First-principles data

LDA gives ZnHgTe2 in R3m (-1% biaxial strain in the (0001) plane) a lowest zone-center optical phonon frequency (negative if imaginary) of 26.65 cm⁻¹.
PET-OMat-S (machine-learned potential) gives tetragonal AgAuIn8Ni2 in P422 a lowest zone-center optical phonon frequency (negative if imaginary) of 35.55 cm⁻¹.
r²SCAN predicts that trigonal Al2GaInP4 in P3m1 (biaxially strained by +3% in the (0001) plane) has a lowest zone-center optical phonon frequency (negative if imaginary) of 56.95 cm⁻¹.
MACE-MPA-0 (machine-learned potential) predicts that tetragonal Na2O4PbTi in I-4m2 has a lowest zone-center optical phonon frequency (negative if imaginary) of -401.4 cm⁻¹.
PBE gives trigonal As2Ga2InP in P3m1 (+2% [11-20] uniaxial strain) a lowest zone-center optical phonon frequency (negative if imaginary) of 45.42 cm⁻¹.
PBE predicts that zinc-blende iron mononitride in F-43m (biaxially strained by +1% in the (001) plane) has a lowest zone-center optical phonon frequency (negative if imaginary) of 623.5 cm⁻¹.
RPBE predicts that trigonal Bi2LaLi3 in P-3m1 (+2% biaxial strain parallel to (0001), zero out-of-plane strain) has a lowest zone-center optical phonon frequency (negative if imaginary) of 55.77 cm⁻¹.
PBEsol predicts that tetragonal N2ScTi in P4/mmm (pressure: 15 GPa) has a lowest zone-center optical phonon frequency (negative if imaginary) of 299.8 cm⁻¹.
PBE predicts that trigonal AlBN2 in P3m1 (+1.2% [0001] uniaxial strain) has a lowest zone-center optical phonon frequency (negative if imaginary) of 305.4 cm⁻¹.
AM05 predicts that Cu3In2AlO6 in C2/m has a lowest zone-center optical phonon frequency (negative if imaginary) of 74.12 cm⁻¹.
PBE predicts that trigonal AlGaInSb3 in P3m1 (biaxially strained by +1.5% in the (0001) plane) has a lowest zone-center optical phonon frequency (negative if imaginary) of 34.48 cm⁻¹.
PET-OMat-S (machine-learned potential) gives trigonal BeSSe2Zn2 in P3m1 a lowest zone-center optical phonon frequency (negative if imaginary) of 50.56 cm⁻¹.